r2SCAN run on monoclinic IrNi2Re2 in P21/m, monoclinic finished: ΔHf = -0.07 eV per atom
PBE run on orthorhombic Lu3NaO4Cl2 in Cmcm, orthorhombic finished: net spin moment = 0.00 Bohr magnetons per atom
r2SCAN+U run on tetragonal AuNi2Rb3F9 in P4/mmm, tetragonal finished: largest atomic magnetic moment = 1.73 Bohr magnetons, net magnetization = 0.00 T, energy gain of the FM state over the most stable alternative spin configuration = -63 meV per magnetic atom
PBE run on trigonal HoPb2SI5 in P-3m1, trigonal finished: ΔHf = -1.04 eV per atom
r2SCAN+rVV10 run on orthorhombic ZrCu2Cs2Se4 in C222, orthorhombic finished: bulk modulus K = 32 GPa
r2SCAN+U run on orthorhombic MnO2H in P212121, orthorhombic finished: largest atomic magnetic moment = 3.49 Bohr magnetons, net magnetization = 1.41 T, energy gain of the FM state over the most stable alternative spin configuration = 26 meV per magnetic atom
r2SCANh run on monoclinic TlLi3O2 in C2/m, monoclinic finished: mean atomic volume = 12.5 A^3/atom
r2SCAN+U+rVV10 run on orthorhombic VF3 in Imma, orthorhombic finished: largest atomic magnetic moment = 1.54 Bohr magnetons, net magnetization = 0.00 T, energy gain of the FM state over the most stable alternative spin configuration = -9 meV per magnetic atom
r2SCAN+D4 run on rhombohedral PBrCl4 in R3m, rhombohedral finished: volumetric mass density = 2.28 g/cm3, energy above the lowest-energy combination of other phases = 23 meV/atom
PBE run on trigonal Ga2NiS4 in P-3m1, trigonal finished: largest atomic magnetic moment = 1.16 Bohr magnetons, net magnetization = 0.00 T, energy gain of the FM state over the most stable alternative spin configuration = -75 meV per magnetic atom
r2SCAN run on orthorhombic AlMgSi in Pnma, orthorhombic finished: bulk modulus K = 74 GPa
HSE06 run on monoclinic WMgPb2O6 in C2/m, monoclinic finished: theoretical minimum direct band gap = 3.63 eV
r2SCAN run on hexagonal Ni3LaSi2 in P6/mmm, hexagonal finished: ΔHf = -0.60 eV per atom
PBE run on CrB-type PtNd (remark: 4f levels left out) finished: theoretical band gap = 0.00 eV
r2SCAN+rVV10 run on monoclinic RhAgP2Se6 in P2/c, monoclinic finished: volumetric mass density = 5.39 g/cm3, cohesive energy (E_coh) = 3.52 eV per atom
r2SCAN+rVV10 run on orthorhombic ScEuLiTe3 in Cmcm, orthorhombic (remark: the magnetic order is undecided) finished: largest atomic magnetic moment = 6.90 Bohr magnetons, net magnetization = 0.49 T, energy gain of the FM state over the most stable alternative spin configuration = 1 meV per magnetic atom